Simulation summary

zincite (ZnO), aluminum substituting for zinc complexed with silver substituting for zinc, charge +1, spin 1/2, about C1 symmetry, nucleus: Zn with 4 O at 1.96 to 1.98 Å, 3.15 Å from the atom with the most spin by r2SCAN on HSE06 geometries -> net unpaired spin inside the atomic Voronoi polyhedron 0.013 electrons
HCOOH* dissociation to CHOH* and O* on the Ir(111) surface with 1.9 preadsorbed EtCp ligands per nm², 1.61 nm² surface supercell by RPBE//rev-vdW-DF2 (remark: it binds differently on the clean surface; the clean surface's cell may differ in width) -> ETS(covered) − ETS(clean), both relative to the gas phase 0.46 eV
amorphous Ta3N5, one He atom, at one cell's bottleneck, in a ring of 4 Ta and 4 N atoms, centred 1.66 Å from the nearest atom of the undisturbed glass, closest contact He to N 1.94 Å, at the transition state by r2SCAN+rVV10 (remark: a learned potential made the glass) -> helium partial charge from Bader analysis -0.06 e, max. glass-atom displacement 0.30 Å, deformation energy of the glass 0.39 eV
Si₂H₆* → 2 SiH₃* on Cl-precovered Rh(211) (5.6 Cl/nm²), 1.07 nm² surface supercell by rev-vdW-DF2 (remark: this method missed its lab check on clean surfaces' barriers; an adsorbed state may be short-lived; only a state on top of the layer, and a chemisorbed one may have been missed; it may split as it lands; the path may rise further; only an estimate, as no saddle converged; the top lies below the separated reactants or products) -> forward activation barrier from the adsorbed reactant -0.04 eV
4H-SiC in P63mc, Cl on C's site next to interstitial N, 4H polytype, charge -1, spin 1/2, on the hexagonal site of C, about Cs symmetry, nucleus: C with 4 Si at 1.83 to 1.90 Å, 1.9 Å from the atom with the most spin, mean of 3 alike by r2SCAN on HSE06 geometries (remark: in a test radical the isotropic part was over 25% off the all-electron value) -> ¹³C Fermi contact term a 58.0 MHz, ¹³C anisotropic hyperfine parameter b (A∥ = a + 2b) 4.63 MHz
the reaction RuCl4* + Si* → RuCl3* + SiCl* on Ru(0001) precovered with 11.8 Si per nm², 1.02 nm² cell by rev-vdW-DF2 (remark: this method missed its lab check on clean surfaces' barriers; it may split as it lands; the layer has a lower arrangement that the search missed; the barrier may be too high, as the path starts above the reactants' lowest state; the surface itself rearranges; a lower path, on which other bonds change too, may exist; only an estimate, as no saddle converged) -> ETS − EIS, with the reactants adsorbed separately as the initial state 1.58 eV
amorphous SiO₂ with 1.4 free OH groups per nm², recoil ejection of Si(OH) from the surface, entire Si(OH) fragment knocked perpendicularly away from the surface, initially held by 3 Si–O bonds with its Si atom 1.05 Å lower than the highest atom, lateral cell area 1.45 nm², 0 K by r²SCAN (remark: not checked against measurements; a learned potential made the glass) -> unrelaxed removal energy of neutral Si(OH) (all atoms fixed) 15.08 eV
aqueous reaction S(O)2(OH)(OOH) + H14Si9 (SMILES [SiH2]1[SiH]2[SiH2][SiH]3[SiH2][SiH]1[SiH2][SiH]3[SiH2]2) → H2SO4 + H14OSi9 (SMILES O[Si]12[SiH2][SiH]3[SiH2][SiH]([SiH2][SiH]1[SiH2]3)[SiH2]2), undissociated solutes at 1 mol L⁻¹ in pure water, no explicit solvent molecules by PBE0-D3(BJ)/SMD//B3LYP-D4 (remark: checked against only a few measurements) -> Gibbs free energy of reaction at 25 °C -411.1 kJ mol⁻¹
wurtzite AlN, gallium substituting for aluminum complexed with boron substituting for aluminum, charge +1, spin 1/2, about C1 symmetry, nucleus: N with 4 Al at 1.87 to 1.90 Å, 2.9 Å from the atom with the most spin, the higher in isotropic coupling's size of 2 such by r2SCAN on HSE06 geometries -> ¹⁴N nuclear quadrupole coupling constant 0.13 MHz, net unpaired spin inside the atomic Voronoi polyhedron 0.043 electrons
rupture of the B-O bond in the BSG cluster model B(OH)F-OSi(OH)₃ by HF with H₃PO₄ (aq), extra explicit H2O: 3, etchant: 1 mol/L, preassociated, mechanism: associative, path: alternative to lowest found by ωB97M-V/SMD//B3LYP-D4 (remark: this method missed its lab check; rough, as a constrained structure stands in for a saddle) -> largest free energy barrier at 25 °C measured from the reactants or any preceding minimum 47.7 kJ mol⁻¹
Al₇BN₈ in Cm, tungsten in an interstitial position, ordered phase of the alloy by r²SCAN (remark: the spin is unsure; a lower state may be missing) -> number of unpaired electrons in the -1 charge state 1, number of unpaired electrons in the -2 charge state 2
aqueous H₂O₂/NH₃ oxidation of the Si-H bond, with Si(SiH₃)₂(OH)-H as a cluster model of silicon, 3 extra explicit water molecules, etchant 1 M with components pre-complexed, non-lowest alternative, concerted one-step oxidation by ωB97M-V/SMD//B3LYP-D4 (remark: this method missed its lab check; probably too high, as this functional overestimates saddles with a long O-O bond) -> largest free energy barrier at 25 °C measured from the reactants or any preceding minimum 101.0 kJ mol⁻¹